{"compound": "CH2CH2I adsorbed on CO-precovered Mo(110) with 10.7 CO per nm²", "system": "1.12 nm² surface supercell", "method": "optB88-vdW//rev-vdW-DF2", "remark": "the same calculation in rev-vdW-DF2 missed its lab check on clean surfaces; an adsorbed state may be short-lived", "change in E_ads with respect to the pristine surface (positive = less strongly bound) [eV]": 1.50}